When Sr2NpO2N2 (I4/mmm) is calculated with r2SCAN, the electron mass (in the ab plane) is 1.1 m_e.
When YSc5N6 (C2/m) is calculated with r2SCAN, the electron density of states mass is 0.63 m_e, the effective density of conduction states at 300 K is 1.3e+19 per cm³, the distance to the next conduction band is 1.62 eV, the hole mass is 0.46 m_e, the hole density of states mass is 0.93 m_e and the effective density of valence states at 300 K is 2.2e+19 per cm³.